strontium aluminate (SrAl₂O₄) (C2)
functional: AFQMC on cohesion (with the RPA's size correction)
atomisation energy per atom calculated with AFQMC: 6.17 eV per atom
relative correlation contribution to the cohesive energy: 28 %

SrCeV₂O₈ (I4̄m2)
functional: r²SCAN+U+rVV10
theoretical density: 4.44 g/cm^3

In₃AlP₄ (I4̄2m)
functional: r²SCAN
modulus of rigidity: 38 GPa
Young's modulus: 97 GPa

Heusler Pd₂HfAl
functional: r²SCAN
modulus of rigidity: 22 GPa
Young's modulus: 64 GPa

Ti3TaN2 (Cmcm)
functional: r²SCAN
net magnetization: 0.00 μB/atom

Y₃GaO₆ (Cmc2₁)
functional: r²SCAN
theoretical density: 5.42 g/cm^3
energy above the lowest-energy combination of other phases: 1 meV per atom
E_coh: 6.67 eV per atom

Sr₈Bi₄O₁₇ (Cm)
functional: GW (G0W0 from r²SCAN)
computed E_gap: 2.35 eV

AgGaSnSe4 (I-4)
functional: r²SCAN
net magnetization: 0.00 μB/atom

Pr₂Mn₃CoGe₄ (P4̄m2)
functional: PBEsol
volume per atom: 16.9 A^3/atom

Rb₂Sr(CO₃)₂ (R3̄m)
functional: r²SCAN
theoretical density: 3.61 g/cm^3
energy above the lowest-energy combination of other phases: 5 meV per atom
E_coh: 5.38 eV per atom

FeIr₇ (Fm3̄m)
functional: r²SCAN
bulk modulus K: 345 GPa

CsSrPO₄ (P2₁/m)
functional: HSE06
computed min. direct gap: 6.52 eV